Calculated properties

Ca1 Ge1 Mn1 O4 (Pnma), T/K = 600 by r2SCAN+U => lattice thermal conductivity (a) 2.1 W/(m K), lattice thermal conductivity (b) 3.0 W/(m K), lattice thermal conductivity (c) 3.3 W/(m K)
Cu3 Se1 Ta1 Te3 (R3m), T/K = 300 by r2SCAN+rVV10 => lattice thermal conductivity 4.9 W/(m K), isotopically pure lattice thermal conductivity 5.0 W/(m K), lattice thermal conductivity in 100 nm grains 2.5 W/(m K), lattice thermal diffusivity 3.1 mm²/s, isochoric heat capacity 1.60 MJ/(m³ K), heat capacity weighted anharmonic linewidth percent of frequency 1.3
lanthanum hafnium tantalum oxide LaHfTaO<sub>6</sub> (P-31c), T/K = 600 by r²SCAN => lattice thermal conductivity 2.5 W/(m K), isotopically pure lattice thermal conductivity 2.5 W/(m K), lattice thermal conductivity in 100 nm grains 2.2 W/(m K), lattice thermal diffusivity 0.93 mm²/s, isochoric heat capacity 2.69 MJ/(m³ K), heat capacity weighted anharmonic linewidth percent of frequency 5.2
strontium zirconium nitride Sr<sub>4</sub>ZrN<sub>4</sub> (P-1), T/K = 300 by r²SCAN => lattice thermal conductivity (a) 2.9 W/(m K), lattice thermal conductivity (b) 3.0 W/(m K), lattice thermal conductivity (c) 2.9 W/(m K)
BaMn2AsP (I4mm), at 600 K by r²SCAN => lattice thermal conductivity (a) 2.4 W/(m K), lattice thermal conductivity (b) 2.4 W/(m K), lattice thermal conductivity (c) 1.3 W/(m K)
potassium yttrium copper oxide KYCu<sub>2</sub>O<sub>4</sub> (P4/mmm), T/K = 600 by r²SCAN => lattice thermal conductivity (a) 6.0 W/(m K), lattice thermal conductivity (b) 6.0 W/(m K), lattice thermal conductivity (c) 1.2 W/(m K)
nickel titanium oxide NiTi<sub>2</sub>O<sub>5</sub> (Cmcm), T/K = 600 by r2SCAN+U => lattice thermal conductivity 4.6 W/(m K), isotopically pure lattice thermal conductivity 4.6 W/(m K), lattice thermal conductivity in 100 nm grains 3.4 W/(m K), lattice thermal diffusivity 1.4 mm²/s, isochoric heat capacity 3.36 MJ/(m³ K), heat capacity weighted anharmonic linewidth percent of frequency 7.0
CuMg14AlO16 (P4/mmm), at 600 K by r²SCAN => lattice thermal conductivity 6.0 W/(m K), isotopically pure lattice thermal conductivity 6.1 W/(m K), lattice thermal conductivity in 100 nm grains 4.6 W/(m K), lattice thermal diffusivity 1.5 mm²/s, isochoric heat capacity 4.11 MJ/(m³ K), heat capacity weighted anharmonic linewidth percent of frequency 4.8
Ba1 F1 Mg1 P1 (P4/nmm), T/K = 300 by r²SCAN => lattice thermal conductivity (a) 7.2 W/(m K), lattice thermal conductivity (b) 7.2 W/(m K), lattice thermal conductivity (c) 3.2 W/(m K)
CaAl2O4 (P21/c), at 600 K by r²SCAN => lattice thermal conductivity 2.0 W/(m K), isotopically pure lattice thermal conductivity 2.0 W/(m K), lattice thermal conductivity in 100 nm grains 1.9 W/(m K), lattice thermal diffusivity 0.67 mm²/s, isochoric heat capacity 2.96 MJ/(m³ K), heat capacity weighted anharmonic linewidth percent of frequency 4.5
Ca1 O7 P2 V1 (P-1), T/K = 600 by r2SCAN+U => lattice thermal conductivity 1.9 W/(m K), isotopically pure lattice thermal conductivity 1.9 W/(m K), lattice thermal conductivity in 100 nm grains 1.7 W/(m K), lattice thermal diffusivity 0.61 mm²/s, isochoric heat capacity 3.07 MJ/(m³ K), heat capacity weighted anharmonic linewidth percent of frequency 5.0
Ca1 Ge1 O4 Zn1 (Cmcm), T/K = 300 by r²SCAN => lattice thermal conductivity (a) 8.9 W/(m K), lattice thermal conductivity (b) 7.5 W/(m K), lattice thermal conductivity (c) 18 W/(m K)
C1 Cl1 La1 N2 (P2<sub>1</sub>/m), T/K = 300 by r²SCAN => lattice thermal conductivity 3.7 W/(m K), isotopically pure lattice thermal conductivity 3.7 W/(m K), lattice thermal conductivity in 100 nm grains 2.8 W/(m K), lattice thermal diffusivity 1.9 mm²/s, isochoric heat capacity 1.91 MJ/(m³ K), heat capacity weighted anharmonic linewidth percent of frequency 2.0
indium aluminum nitride InAl<sub>2</sub>N<sub>3</sub> (Cc), T/K = 600 by r²SCAN => lattice thermal conductivity 23 W/(m K), isotopically pure lattice thermal conductivity 23 W/(m K), lattice thermal conductivity in 100 nm grains 11 W/(m K), lattice thermal diffusivity 7.5 mm²/s, isochoric heat capacity 3.09 MJ/(m³ K), heat capacity weighted anharmonic linewidth percent of frequency 0.79
strontium yttrium silver selenide SrYAgSe<sub>3</sub> (P2<sub>1</sub>/m), T/K = 300 by r2SCAN+rVV10 => lattice thermal conductivity (a) 1.3 W/(m K), lattice thermal conductivity (b) 1.9 W/(m K), lattice thermal conductivity (c) 1.1 W/(m K)
tetragonal lanthanum oxide fluoride, T/K = 600 by r²SCAN => lattice thermal conductivity (a) 4.2 W/(m K), lattice thermal conductivity (b) 4.2 W/(m K), lattice thermal conductivity (c) 2.3 W/(m K)
barium bismuth sulfide Ba<sub>2</sub>Bi<sub>2</sub>S<sub>5</sub> (C2/m), T/K = 300 by r2SCAN+rVV10 => lattice thermal conductivity 1.2 W/(m K), isotopically pure lattice thermal conductivity 1.2 W/(m K), lattice thermal conductivity in 100 nm grains 0.97 W/(m K), lattice thermal diffusivity 0.89 mm²/s, isochoric heat capacity 1.33 MJ/(m³ K), heat capacity weighted anharmonic linewidth percent of frequency 6.8
Ga1 O3 Si1 (P-31m), T/K = 300 by r²SCAN => lattice thermal conductivity 43 W/(m K), isotopically pure lattice thermal conductivity 44 W/(m K), lattice thermal conductivity in 100 nm grains 14 W/(m K), lattice thermal diffusivity 19 mm²/s, isochoric heat capacity 2.32 MJ/(m³ K), heat capacity weighted anharmonic linewidth percent of frequency 0.72
ordered BaTe<sub>0.75</sub>Se<sub>0.25</sub> (Cmmm), T/K = 300 by r2SCAN+rVV10 => lattice thermal conductivity 4.8 W/(m K), isotopically pure lattice thermal conductivity 4.9 W/(m K), lattice thermal conductivity in 100 nm grains 3.3 W/(m K), lattice thermal diffusivity 4.8 mm²/s, isochoric heat capacity 0.99 MJ/(m³ K), heat capacity weighted anharmonic linewidth percent of frequency 1.1
Cr1 Mo2 S2 Se4 (Pc), T/K = 600 by r2SCAN+rVV10 (remark: metallic, and in good metals electrons carry most of the heat; the lattice part leaves out scattering by electrons, so may be too high) => lattice thermal conductivity 15 W/(m K), isotopically pure lattice thermal conductivity 16 W/(m K), lattice thermal conductivity in 100 nm grains 9.1 W/(m K), lattice thermal diffusivity 7.3 mm²/s, isochoric heat capacity 2.08 MJ/(m³ K), heat capacity weighted anharmonic linewidth percent of frequency 0.87
Ba2 F2 Fe2 O1 Se2 (I4/mmm), T/K = 300 by r²SCAN => lattice thermal conductivity 3.2 W/(m K), isotopically pure lattice thermal conductivity 3.2 W/(m K), lattice thermal conductivity in 100 nm grains 2.5 W/(m K), lattice thermal diffusivity 1.6 mm²/s, isochoric heat capacity 2.03 MJ/(m³ K), heat capacity weighted anharmonic linewidth percent of frequency 3.4
strontium calcium oxide SrCa<sub>5</sub>O<sub>6</sub> (C2/m), T/K = 600 by r²SCAN => lattice thermal conductivity (a) 4.5 W/(m K), lattice thermal conductivity (b) 4.1 W/(m K), lattice thermal conductivity (c) 4.6 W/(m K)
barium indium aluminum telluride BaInAlTe<sub>4</sub> (P4/nbm), T/K = 600 by r2SCAN+rVV10 => lattice thermal conductivity 0.87 W/(m K), isotopically pure lattice thermal conductivity 0.88 W/(m K), lattice thermal conductivity in 100 nm grains 0.69 W/(m K), lattice thermal diffusivity 0.79 mm²/s, isochoric heat capacity 1.11 MJ/(m³ K), heat capacity weighted anharmonic linewidth percent of frequency 3.3
Pb2MgWO6 (Pnma), at 300 K by r²SCAN => lattice thermal conductivity (a) 0.92 W/(m K), lattice thermal conductivity (b) 1.6 W/(m K), lattice thermal conductivity (c) 1.2 W/(m K)
calcium pyrotantalate (C2/m), T/K = 600 by r²SCAN => lattice thermal conductivity (a) 3.0 W/(m K), lattice thermal conductivity (b) 2.2 W/(m K), lattice thermal conductivity (c) 2.5 W/(m K)
ordered Mg<sub>0.25</sub>Hg<sub>0.25</sub>Zn<sub>0.5</sub>Se (I-42m), T/K = 300 by r2SCAN+rVV10 => lattice thermal conductivity 2.4 W/(m K), isotopically pure lattice thermal conductivity 2.5 W/(m K), lattice thermal conductivity in 100 nm grains 1.6 W/(m K), lattice thermal diffusivity 1.5 mm²/s, isochoric heat capacity 1.58 MJ/(m³ K), heat capacity weighted anharmonic linewidth percent of frequency 2.3
lanthanum rhenium oxide La<sub>2</sub>ReO<sub>5</sub> (I4/m), T/K = 600 by r²SCAN => lattice thermal conductivity (a) 3.2 W/(m K), lattice thermal conductivity (b) 3.2 W/(m K), lattice thermal conductivity (c) 3.2 W/(m K)
yttrium orthoniobate (P2/c), T/K = 600 by r²SCAN => lattice thermal conductivity 3.6 W/(m K), isotopically pure lattice thermal conductivity 3.6 W/(m K), lattice thermal conductivity in 100 nm grains 3.1 W/(m K), lattice thermal diffusivity 1.1 mm²/s, isochoric heat capacity 3.13 MJ/(m³ K), heat capacity weighted anharmonic linewidth percent of frequency 4.3
MgIn2SnAs4 (I-42m), at 300 K by r2SCAN+rVV10 => lattice thermal conductivity 13 W/(m K), isotopically pure lattice thermal conductivity 13 W/(m K), lattice thermal conductivity in 100 nm grains 4.5 W/(m K), lattice thermal diffusivity 9.0 mm²/s, isochoric heat capacity 1.41 MJ/(m³ K), heat capacity weighted anharmonic linewidth percent of frequency 0.86
CuInAl4Se8 (C2), at 300 K by r²SCAN => lattice thermal conductivity (a) 5.0 W/(m K), lattice thermal conductivity (b) 5.6 W/(m K), lattice thermal conductivity (c) 5.1 W/(m K)
alpha-VO(TeO<sub>3</sub>) (P2<sub>1</sub>/c), T/K = 300 by r2SCAN+U => lattice thermal conductivity (a) 8.2 W/(m K), lattice thermal conductivity (b) 6.6 W/(m K), lattice thermal conductivity (c) 8.0 W/(m K)
Al1 Ga1 Mg1 Se1 Te3 (P1), T/K = 300 by r2SCAN+rVV10 => lattice thermal conductivity (a) 4.8 W/(m K), lattice thermal conductivity (b) 4.8 W/(m K), lattice thermal conductivity (c) 6.1 W/(m K)